Q: What does r²SCAN give for LaGeSbO$_6$ (P312, No. 149)?
A: The valence-band separation E$_{v1}$ − E$_{v2}$ is 0.04 eV.

Task: estimate the r²SCAN result for AcInO$_3$ (Pnma, No. 62).
Answer: valence-band separation E$_{v1}$ − E$_{v2}$ 0.00 eV

Q: What does r2SCAN+rVV10 give for K$_4$TiS$_4$ (P4$_2$/nmc, No. 137)?
A: The valence-band separation E$_{v1}$ − E$_{v2}$ is 0.00 eV.

Q: What does r2SCAN+rVV10 give for C$_{11}$H$_{16}$O$_5$ (P$\bar{1}$, No. 2)?
A: The valence-band separation E$_{v1}$ − E$_{v2}$ is 0.06 eV.

Q: What does r²SCAN give for Na3RhF6 (P21/c)?
A: The valence-band separation E$_{v1}$ − E$_{v2}$ is 0.00 eV.

Task: estimate the r2SCAN+rVV10 result for Cd$_2$SnAs$_4$ (Pnma, No. 62).
Answer: valence-band separation E$_{v1}$ − E$_{v2}$ 0.11 eV

Task: estimate the r²SCAN result for elpasolite Rb$_2$NaYF$_6$.
Answer: valence-band separation E$_{v1}$ − E$_{v2}$ 0.00 eV

Q: What does r²SCAN give for CsSb(PO$_4$)$_2$ (R$\bar{3}$, No. 148)?
A: The valence-band separation E$_{v1}$ − E$_{v2}$ is 0.00 eV.

Task: estimate the r2SCAN+rVV10 result for K8Bi2Se (Immm).
Answer: valence-band separation E$_{v1}$ − E$_{v2}$ 0.01 eV

Q: What does r2SCAN+rVV10 give for CsLiThSe3 (Cmcm)?
A: The valence-band separation E$_{v1}$ − E$_{v2}$ is 0.00 eV.

Task: estimate the r2SCAN+rVV10 result for ordered MoTe$_{1.5}$Se$_{0.5}$ (P$\bar{6}$m2, No. 187).
Answer: valence-band separation E$_{v1}$ − E$_{v2}$ 0.04 eV

Q: What does r²SCAN give for Sr4PbPt4O11 (P-1)?
A: The valence-band separation E$_{v1}$ − E$_{v2}$ is 0.00 eV.